DFT results

At the dielectric-dependent PBE0 level, a film of a-Hf0.5Sc0.5O1.5N0.17 on GaN (remark: a learned potential made the glass) shows a calculated insulator gap of 5.056 eV.

At the r2SCAN+rVV10 level, CdZnTe2(100) [zincblende (110)] grown on AlAs(110) shows a work of separation of 0.52 J/m², a shortest distance across of 2.44 Å and an interface dipole of 0.08 eV.

According to r2SCAN+rVV10, Hf2S(0001) grown on orthorhombic SrZrO3(001) has a shortest distance across of 2.12 Å and an interface dipole of 2.15 eV.

According to HSE06 + SOC, Si0.75Ge0.25/Si0.9375Ge0.0625 on Si0.75Ge0.25(110) has an electron barrier from the first layer into the second of -0.100 eV, a hole barrier from the first layer into the second of 0.120 eV, a calculated first layer's gap of 1.035 eV and a calculated second layer's gap of 1.055 eV.